[r2SCAN meta-GGA] MoP (P-6m2), C trapped at a vacancy of Mo, C next to 3 P and 1 Mo (remark: not checked against measurements): E_b of interstitial C to the vacancy (no ZPE, E_b > 0 for attraction) = 1.76 eV, E_bind(C_i–vacancy) incl. ZPE (attraction positive) = 1.72 eV